Simulation summary

Formula; Space group; System; Method; Remark; Result
ScIn2CrO6; R3; -; r²SCAN; -; largest spin moment on one atom 2.587 μB
BaPdAg2In4; R-3m; (10-10) surface, 5.4 Å film; BLYP; -; density of states within about 0.2 eV of the Fermi level 0.467 states/eV per atom
Cr5Al8; R3m; Si substituting for Al (next to 9 Al and 3 Cr), 1 in 16; PBEsol+DMFT; -; "largest lasting moment of a d shell in the paramagnet 1.916 μB; largest instantaneous moment of a d shell 2.717 μB"
tetragonal intermetallic CoCu3Al4(1 1 0) surface; P4/mmm, #123; film 8.2 angstroms in thickness; PBEsol; -; work function 4.67 eV
tetragonal SrTiO3; I4/mcm; Zr substituting for Sr, 1 in 8; MS-B86bl; doubtful: it includes the strain energy of another functional's geometry; substitution energy 2.59 eV
rhombohedral intermetallic HfZrCu6; R-3, #148; -; HSE06; -; theoretical band gap 0.00 eV
orthorhombic intermetallic YCu3Ga2; Cmmm, #65; substitutional Ag impurity at the Cu site (8-fold site), 1 out of 18; vdW-DF-C09; doubtful: it includes the strain energy of another functional's geometry; substitution energy 0.49 eV
perovskite YVO3(0 0 1) surface; Pnma, #62; film 5.2 angstroms in thickness; PBEsol; -; work function 3.22 eV
rock-salt CdO; -; neutral interstitial Li atom, O-rich limit, 32-atom supercell; MACE-MPA-0 (machine-learned potential); -; formation energy -0.26 eV
cubic Cs4Cl3Br; Pm-3m, #221; neutral Cl vacancy, 32-atom supercell, elemental reference states; r2SCAN+rVV10; -; formation energy 4.79 eV
Mg3MoN4; Pmn21; Ga substituting for Mg (site 1 of 2), 1 in 12; optB88-vdW; -; "net spin moment of the cell 1 μB; largest spin moment on one atom 0.189 μB"
ScFeSi; -; (100) film, about 10 Å thick (on the ordered crystal's own axes), with Ni for the outermost Fe; PBEsol; -; "density of states within about 0.2 eV of the Fermi level 0.606 states/eV per atom; largest spin moment on one atom 0.490 μB"
monoclinic intermetallic Zr3MnIn6; Pm, #6; -; PET-OMat-S (machine-learned potential); -; bulk modulus 83 GPa
monoclinic GaAl7N7As; Pm, #6; substitutional In impurity at the Al site (site 1 of 7), 1 out of 14; r²SCAN; -; substitution energy 2.82 eV
orthorhombic Cu2GeTe3; Fdd2, #43; neutral Te vacancy (site 3 of 3), periodic cell with 24 atoms; r²SCAN; -; "mean outward shift of the defect site's first shell of neighbours 0.052 Å; largest shift of a host atom 0.578 Å"
tetragonal praseodymium manganese germanide PrMnGe; P4/nmm, #129; -; HSE06; -; "density of states within about 0.2 eV of the Fermi level 0.528 states/eV per atom; spin polarisation near the Fermi level -30.27 %; largest spin moment on one atom 3.746 μB"
orthorhombic intermetallic NbWIr2; Pmmm, #47; neutral Ir on the W site, 32-atom supercell, elemental reference states; MS1; doubtful: it includes the strain energy of another functional's geometry; formation energy -0.10 eV
AuCl; I41/amd; I substituting for Cl, 6.25% I; HSE06; -; "lattice constant a 7.189 Å; lattice constant c 9.098 Å; mean distance from the doped site to its 2 nearest neighbours 2.546 Å; change in volume per atom 2.749 %"
trigonal indium gallium aluminum nitride In3GaAl4N8; P3m1, #156; substitutional O impurity at the N site (site 2 of 8), 1 out of 32; PBEsol; doubtful; substitution energy -1.85 eV
hexagonal calcium nickel antimonide Ca6NiSb2; P-62m, #189; substitutional Sn impurity at the Sb site, 1 out of 12; PBEsol; -; substitution energy 0.96 eV
intermetallic MgYPt2; -; (110) surface slab, about 7 Å thick, with cadmium in place of the outermost magnesium; BEEF-vdW; -; work function 4.23 eV
VRu4Ge3; I4/mmm; -; PBEsol; -; lowest optical phonon at the zone centre (negative if imaginary) 112.0 cm⁻¹
orthorhombic copper nickel oxide Cu2NiO3(0 1 0) surface; Pmmn, #59; film 9.3 angstroms in thickness; PBEsol; not the ground state; surface energy 1.02 J/m²
tetragonal mercury zinc selenide HgZnSe2; P-4m2, #115; neutral Se vacancy, 32-atom supercell, elemental reference states; MACE-MPA-0 (machine-learned potential); -; formation energy 1.80 eV